r2SCAN+rVV10 on rev-vdW-DF2 geometries run on bare tetragonal SrTiO3(001), SrO-ended, ordered monolayer of the sulfonic acid C8H18O3S (R-SO3H → RSO3* + H*, R = octyl, H* on a surface anion), 2.2 molecules per nm², 2 per cell (remark: not checked against measurements) finished: per-molecule reaction energy ΔE_r (from the uncoated surface and gaseous reactant, ΔE_r < 0 favorable) = -3.71 eV
PBEsol ΔSCF on r2SCAN+rVV10 geometries run on a-InGaZnO4 (6.9 OH/nm²), surface Ga atom (bonded to 4 O, and to Cl of the adsorbate; 2.3 Å below the adsorbate-free surface's top heavy atom) beside the adsorbed product of the step O-H* + O-ZrCl3* → (O)2ZrCl2* + HCl (earlier: ZrCl4 binds at O-H and loses Cl as HCl), adsorbed at an areal density of 0.86/nm² (remark: its lab check passed, but had no case like this; one small patch, and a learned potential made the glass; the surface is metastable, as it has a lower form; the product may have lower forms) finished: Ga 2p3/2 binding energy shift relative to the substrate peak = 0.37 eV